{"formula": "pyroxene-type BiGaO3", "case": "(0 0 1) surface plane, 9.9 Å thick", "xc": "PET-OMat-S+D3(BJ) (machine-learned potential)", "surface energy per unit area [J m⁻²]": 1.4}
{"formula": "Ge1 Ta1 Ti1", "sg": "I4/mmm, no. 139", "case": "(0 0 1) surface plane, 7.1 Å thick", "xc": "r2SCAN+SOC", "vacuum work function [eV]": 3.7}
{"formula": "Se1 Sr3 Te2", "sg": "Immm, no. 71", "case": "(0 0 1) surface plane, 6.9 Å thick", "xc": "DFT-r2SCAN", "surface energy per unit area [J m⁻²]": 0.7}
{"formula": "K3ScF6", "sg": "C2/m", "xc": "DFT-HSE06", "unit cell dimension a [Å]": 10.76, "unit-cell parameter b [Å]": 6.294, "lattice constant c [Å]": 6.331, "ρ [g/cm3]": 2.579, "average distance from each atom to its closest neighbor [Å]": 2.203, "lattice parameter β (conventional cell) [degrees]": 123.9}
{"formula": "Ag1 Co7 Cu2 Ni2", "sg": "Cm, no. 8", "case": "neutral V_Co (site 2 of 7), 36-atom cell, chemical potentials of the pure elements", "xc": "DFT-PBEsol", "E_f [eV]": 1.4}
{"formula": "Ni5 Ti1", "sg": "F-43m, no. 216", "xc": "DFT-HSE06", "max. Γ phonon freq. (computed cell) [1/cm]": 452.4, "Voigt-Reuss-Hill Poisson ratio ν_VRH": 0.297, "longitudinal acoustic velocity (polycrystalline average) [km s⁻¹]": 6.390, "transverse elastic wave velocity in the polycrystal [km s⁻¹]": 3.433, "Debye temperature from elastic constants [K]": 507.4}
{"formula": "hafnium monoboride (HfB)", "sg": "Cmcm, no. 63", "case": "(0 0 1) surface plane, 11.2 Å thick", "xc": "MACE-MPA-0 (machine-learned potential)", "surface energy per unit area [J m⁻²]": 2.5}
{"formula": "Ga3 In1 S1 Se3", "case": "neutral V_Se (next to 1 Ga and 2 In) in a sheet, cell size N_atoms = 32", "xc": "DFT-r2SCAN", "z_max − z_min of the atomic positions [Å]": 5.231, "average outward movement of the atoms coordinating the defect site [Å]": -0.273, "max. displacement of host atoms [Å]": 0.407}